DFT results

Al_Hf in the TiN(111)–m-HfO2(001)–TiN(111) capacitor stack, N = 6.3×10¹³ cm⁻², m-HfO2 site coordinated to 6 O, 3.1 Å from the electrode's outermost plane at interface 1 | r2SCAN (remark: one site in one model; only its sign was checked against measurements) | Δφbn (positive if EWF rises): 0.01 eV
Y on Hf's site in a stack of monoclinic HfO2(010) between Mo(110) electrodes with 5.6 more O per nm², 3.0 Å from the electrode's outer plane at interface 1, in the monoclinic HfO2, at a site bonded to 7 O, 9.4×10¹³ per cm² | r2SCAN (remark: one site in one model; includes another atom's leaving its site; another form of the defect shifts it differently; only its sign was checked against measurements) | Δφbn (positive if EWF rises): 0.05 eV
Cl on O's site in a stack of monoclinic HfO2(001) between TaN(001) electrodes, 2.2 Å from the electrode's outer plane at interface 1, at a site bonded to 2 Hf + 1 Ta, 7.5×10¹³ per cm² | LAK (remark: one site in one model; only its sign was checked against measurements) | Δφbn (positive if EWF rises): -0.28 eV
vacant O site in a metal–insulator–metal structure of orthorhombic Hf0.5Zr0.5O2 and (111)-oriented TiN electrodes with 5.6 extra O atoms per square nanometer, 1.3 angstrom from the electrode's outer atomic plane at interface no. 2, bonding partners 3 Ti and 1 Zr, 6.3×10¹³ per square centimetre | PBEsol (remark: one site in one model; the oxide holds a little charge at the Fermi level; only its sign was checked against measurements) | Δφbn (positive if EWF rises): 0.01 eV
C interstitial in a metal–insulator–metal stack of amorphous Al2O3 with Mo(110) electrodes, 1.3 Å from the outermost atomic plane of the electrode at interface 1, 8.9×10¹³ cm⁻² | r2SCAN (remark: one site in one model; includes a wider rearrangement of the stack; another form of the defect shifts it differently; only its sign was checked against measurements) | Δφbn (positive if EWF rises): -0.24 eV
O on N's site in a stack of monoclinic ZrO2(010) between TiN(001) electrodes with 5.5 more O per nm², interface 1, electrode-side interfacial plane, coordination 5 Ti, 9.2×10^13 cm^-2 | r2SCAN (remark: one site in one model; only its sign was checked against measurements) | Δφbn (positive if EWF rises): -0.01 eV
La_Hf substitutional defect in the TaC(001)/m-HfO2(001)/TaC(001) heterostructure, 2.6 angstrom from the electrode's outer atomic plane at interface no. 1, bonding partners 1 C and 5 O, 7.5×10¹³ per square centimetre | HSE06 (remark: one site in one model; includes another atom's leaving its site; another form of the defect shifts it differently; only its sign was checked against measurements) | Δφbn (positive if EWF rises): 0.41 eV
extra H atom at an interstitial site in a stack of monoclinic HfO2(010) between Pt(111) electrodes, 1.7 Å from the outermost atomic plane of the electrode at interface 1, 9.4×10¹³ cm⁻² | PBEsol (remark: one site in one model; only its sign was checked against measurements) | Δφbn (positive if EWF rises): -0.04 eV
interstitial O in a stack of amorphous SiO2 between Ru(0001) electrodes with 1.1 more O per nm², 1.1 Å from the electrode's outer plane at interface 2, 10.5×10¹³ per cm² | PBEsol (remark: one site in one model; only its sign was checked against measurements) | Δφbn (positive if EWF rises): 0.06 eV
Cl_O in an amorphous-HfO2 stack with Ti3AlC(001) electrodes on both sides, 1.9 angstrom from the electrode's outer atomic plane at interface no. 1, bonding partners 1 Al and 2 Hf, 7.2×10¹³ per square centimetre | HSE06 (remark: one site in one model; includes a wider rearrangement of the stack; run without spin; only its sign was checked against measurements) | Δφbn (positive if EWF rises): -0.04 eV
substitutional H_O in the O-enriched (+5.6 O/nm²) W(110)/m-HfO2(010)/W(110) junction, 1.8 angstrom from the electrode's outer atomic plane at interface no. 1, bonding partners 2 Hf and 2 W, 9.4×10¹³ per square centimetre | LAK (remark: one site in one model; includes a wider rearrangement of the stack; another form of the defect shifts it differently; only its sign was checked against measurements) | Δφbn (positive if EWF rises): 0.30 eV
O on N's site in a stack of amorphous HfO2 and amorphous SiO2 between TiN(001) electrodes with 1.7 more O per nm², in the electrode's outer plane at interface 1 (with the amorphous HfO2), at a site bonded to 5 Ti, 8.6×10¹³ per cm² | PBEsol (remark: one site in one model; only its sign was checked against measurements) | Δφbn (positive if EWF rises): -0.04 eV
N on O's site in a stack of amorphous Al2O3 between TaN(001) electrodes with 4.8 more O per nm², 2.1 angstrom from the electrode's outer atomic plane at interface no. 1, bonding partners 2 Al and 1 Ta, 8.0×10¹³ per square centimetre | r2SCAN (remark: one site in one model; only its sign was checked against measurements) | Δφbn (positive if EWF rises): 0.03 eV
interstitial O in a stack of orthorhombic Hf0.5Zr0.5O2 between W(001) electrodes, 1.9 Å from the electrode's outer plane at interface 1, 7.5×10¹³ per cm² | HSE06 (remark: one site in one model; only its sign was checked against measurements) | Δφbn (positive if EWF rises): -0.05 eV
lanthanum substituted for molybdenum in a stack of amorphous SiO2 sandwiched between Mo(110) electrodes with 1.8 extra oxygen atoms per square nanometer, 1.6 angstrom from the electrode's outer atomic plane at interface no. 1, bonding partners 6 Mo and 2 O, 8.9×10¹³ per square centimetre | r2SCAN (remark: one site in one model; the defect moves or rebonds away from this site; includes a wider rearrangement of the stack; only its sign was checked against measurements) | Δφbn (positive if EWF rises): -0.59 eV
La_Al in an amorphous-Al2O3 stack between W(110) electrodes carrying 6.2×10¹⁴ additional O per cm², 2.9 Å from the electrode's outermost atomic layer at interface 1, bonded to 4 O, 8.8×10¹³ cm⁻² | r2SCAN (remark: one site in one model; includes a wider rearrangement of the stack; only its sign was checked against measurements) | Δφbn (positive if EWF rises): 0.27 eV